Computed values

According to HSE06 on r²SCAN geometries, an O atom (bonded to 1 In, 1 Ga and 2 Zn; 3.82 Å from the defect) at interstitial H (charge -1; as H on metal; nearest metals Zn at 1.7 Å, Zn at 1.9 Å, Zn at 2.1 Å, Ga at 2.7 Å and Zn at 2.7 Å) in amorphous InGaZnO4 of low density (5.53 g/cm³) (remark: such values missed their lab check; a learned potential made the glass; usually not the lowest form at this charge) has a ¹⁷O quadrupolar coupling constant C_Q of -2.38 MHz.

At the LAK on r²SCAN geometries level, an O atom (bonded to 1 In and 2 Ga; 3.43 Å from the defect) at interstitial H (charge -1; as a hydroxyl; nearest metals Ga at 2.4 Å, Ga at 2.4 Å, In at 2.5 Å, In at 2.6 Å and Ga at 3.0 Å) in amorphous In-Ga mixed oxide with a molar In-to-Ga ratio of 1:5 (remark: such values missed their lab check; a learned potential made the glass; metals trap two of the electrons, and in HSE06 such forms are almost never as stable as charge +1) shows a ¹⁷O quadrupolar coupling constant C_Q of 4.07 MHz.